Computed values

Crystal & Symmetry & System & Functional & Remark & Workfunction [eV] \\
\hline
HfZrV$_{2}$S$_{8}$ & C2/m & two-dimensional (2D) nanosheet, 1 layer & r2SCAN+D3(BJ) & - & 6.24 \\
(10$\bar{1}$0)-oriented Sr$_{2}$Ni$_{3}$ surface & P$\bar{3}$m1 & 14.0 Å film & SG4 & - & 2.75 \\
(1 1 0)-oriented ReGaSi surface & P4/nmm & 6.7 Å film & WC & - & 4.36 \\
EuAu2Ge2 & I4/mmm & (100) surface, 4.4 Å film & hybrid DFT (HSE06) & - & 4.19 \\
(10$\bar{1}$1)-oriented Ni$_{2}$CuSn$_{4}$ surface & R$\bar{3}$m & 10.7 Å film & HISS & - & 4.53 \\
Mo$_{5}$Se$_{8}$Te$_{2}$ & - & Sc-for-Mo substitution (Sc$_\text{Mo}$) (site 4 of 5) in a sheet, 10% Sc & r2SCAN+rVV10 & - & 5.39 \\
(0 0 1)-oriented Sc$_{2}$NO surface & C2/c & 11.1 Å film & hybrid DFT (HSE06) & - & 1.63 \\
NiAu2Zn3 & P4/mmm & (110) surface, 8.5 Å film & DFT (LDA) & - & 4.72 \\
(1 1 0)-oriented MgScIrNi surface & F$\bar{4}$3m & 8.8 Å film & r2SCAN+rVV10 & - & 4.03 \\
zirconium boride (ZrB$_{2}$) & - & slab cut parallel to the (10$\bar{1}$1) plane, about 13 Å thick, with Hf for the outermost Zr & DFT (r2SCAN) & - & 4.33 \\
U2SbN2 & I4/mmm & (101) surface, 10.9 Å film & PBEsol+SOC & - & 2.47 \\
La$_{4}$Sc & - & slab cut parallel to the (110) plane, about 8 Å thick ({100} on the underlying cubic axes), with Lu for the outermost La & vdW-DF-cx & - & 2.21 \\
(0 0 1)-oriented NiCu$_{3}$ surface & Pmmn & 4.3 Å film & DFT-PBEsol & - & 4.92 \\
FeAs & - & (001) film, about 9 Å thick, with Sb for the outermost As & HISS & doubtful & 4.99 \\
AuCu$_{5}$ & - & slab cut parallel to the (10$\bar{1}$0) plane, about 12 Å thick ({11-20} on the underlying hexagonal axes), with Ag for the outermost Cu & hybrid DFT (HSE06) & - & 4.07 \\
(1 0 0)-oriented BaAg$_{2}$Sn$_{2}$ surface & I4/mmm & 9.6 Å film & DFT (r2SCAN) & - & 3.73 \\